the reaction Mo(PhMe)2* → Mo(PhMe)* + PhMe* on Mo(110) precovered with 1.1 PhMe per nm² (A = 1.75 nm²) was studied in harmonic transition-state theory on r2SCAN+rVV10//rev-vdW-DF2 (remark: the same calculation in rev-vdW-DF2 missed its lab check on clean surfaces' barriers; the barrier may be far too high, as the path may not begin at the reactant's lowest pose; the path may rise further; only an estimate, as no saddle converged; may be too fast, as any rise to the separated fragments isn't counted), where its log10 of the forward rate constant in s⁻¹ (200 °C) equals 0.8, its log10 of the forward rate constant in s⁻¹ (300 °C) equals 2.9 and its log10 of the forward rate constant in s⁻¹ (400 °C) equals 4.4.